amorphous indium gallium zinc oxide (In:Ga:Zn = 1:2:1 in atomic ratio) with interstitial hydrogen, mean over samples
functional: DD-PBE0 + transition-state theory with r²SCAN prefactors
remark: a learned potential made the glass; the activation energy is too high, to judge by measurements
Arrhenius activation energy of the defect diffusivity (q = +1, 100–400 °C): 1.31 eV

oxygen vacancy (V_O) in low-density amorphous InGaZnO₄ (ρ = 5.53 g/cm³), S5 (168-atom structural model)
functional: HISS + transition-state theory with r²SCAN prefactors
remark: a learned potential made the glass; not checked against measurements; corrected for the glass's own relaxation
Arrhenius activation energy of the defect diffusivity (q = +2, 100–400 °C): 1.81 eV
log10 of the frequency factor D0 for diffusion in cm²/s, charge +2, 100–400 °C: -0.5

interstitial H in amorphous In-Ga-O with an In/Ga atomic ratio of 1/2, S2 (180-atom structural model)
functional: HSE06 (relaxed in HSE06) + transition-state theory with r²SCAN prefactors
remark: a learned potential made the glass; the activation energy is too high, to judge by measurements
Arrhenius activation energy of the defect diffusivity (q = +1, 100–400 °C): 1.26 eV
log10 of the frequency factor D0 for diffusion in cm²/s, charge +1, 100–400 °C: -1.4

oxygen vacancy in 2:1:2 amorphous In-Ga-Zn oxide (In:Ga:Zn cation ratio), S2 (161-atom structural model)
functional: DD-PBE0 + transition-state theory with r²SCAN prefactors
remark: a learned potential made the glass; not checked against measurements
Arrhenius activation energy of the defect diffusivity (q = +2, 100–400 °C): 1.40 eV
log10 of the frequency factor D0 for diffusion in cm²/s, charge +2, 100–400 °C: -1.3

interstitial H in amorphous In-Ga-Zn oxide (In:Ga:Zn = 2:2:1), 168-atom sample no. 2
functional: DD-PBE0 + transition-state theory with r²SCAN prefactors
remark: a learned potential made the glass; the activation energy is too high, to judge by measurements
Arrhenius activation energy of the defect diffusivity (q = +1, 100–400 °C): 1.48 eV
log10 of the frequency factor D0 for diffusion in cm²/s, charge +1, 100–400 °C: -0.9

interstitial H in amorphous In-Ga-O with an In/Ga atomic ratio of 3/1, S8 (180-atom structural model)
functional: HISS + transition-state theory with r²SCAN prefactors
remark: a learned potential made the glass; the activation energy is too high, to judge by measurements
Arrhenius activation energy of the defect diffusivity (q = +1, 100–400 °C): 1.59 eV
log10 of the frequency factor D0 for diffusion in cm²/s, charge +1, 100–400 °C: -1.4

interstitial H in amorphous In-Ga-Zn oxide (In:Ga:Zn = 3:2:1), mean over samples
functional: HSE06 + transition-state theory with r²SCAN prefactors
remark: a learned potential made the glass; the activation energy is too high, to judge by measurements
Arrhenius activation energy of the defect diffusivity (q = +1, 100–400 °C): 1.18 eV

oxygen vacancy in 10:1:1 amorphous In-Ga-Zn oxide (In:Ga:Zn cation ratio), S7 (177-atom structural model)
functional: HISS + transition-state theory with r²SCAN prefactors
remark: a learned potential made the glass; not checked against measurements; the highest saddle's energy is only estimated; corrected for the glass's own relaxation
Arrhenius activation energy of the defect diffusivity (q = +2, 100–400 °C): 1.30 eV
log10 of the frequency factor D0 for diffusion in cm²/s, charge +2, 100–400 °C: -1.7

amorphous indium gallium zinc oxide (In:Ga:Zn = 5:1:3 in atomic ratio) with interstitial hydrogen, S1 (168-atom structural model)
functional: HSE06 + transition-state theory with r²SCAN prefactors
remark: a learned potential made the glass; the activation energy is too high, to judge by measurements
Arrhenius activation energy of the defect diffusivity (q = +1, 100–400 °C): 1.15 eV
log10 of the frequency factor D0 for diffusion in cm²/s, charge +1, 100–400 °C: -1.5

oxygen vacancy in 2:1:3 amorphous In-Ga-Zn oxide (In:Ga:Zn cation ratio), S6 (162-atom structural model)
functional: HSE06 (relaxed in HSE06) + transition-state theory with r²SCAN prefactors
remark: a learned potential made the glass; not checked against measurements
Arrhenius activation energy of the defect diffusivity (q = +2, 100–400 °C): 1.29 eV
log10 of the frequency factor D0 for diffusion in cm²/s, charge +2, 100–400 °C: -1.5

amorphous indium gallium zinc oxide (In:Ga:Zn = 5:1:6 in atomic ratio) with interstitial hydrogen, S2 (162-atom structural model)
functional: HISS + transition-state theory with r²SCAN prefactors
remark: a learned potential made the glass; the activation energy is too high, to judge by measurements
Arrhenius activation energy of the defect diffusivity (q = +1, 100–400 °C): 1.14 eV
log10 of the frequency factor D0 for diffusion in cm²/s, charge +1, 100–400 °C: -0.6

interstitial H in amorphous In-Zn oxide (In:Zn = 2:1), 168-atom sample no. 1
functional: HSE06 (relaxed in HSE06) + transition-state theory with r²SCAN prefactors
remark: a learned potential made the glass; the activation energy is too high, to judge by measurements; the highest saddle's energy is only estimated
Arrhenius activation energy of the defect diffusivity (q = +1, 100–400 °C): 1.23 eV
log10 of the frequency factor D0 for diffusion in cm²/s, charge +1, 100–400 °C: -0.7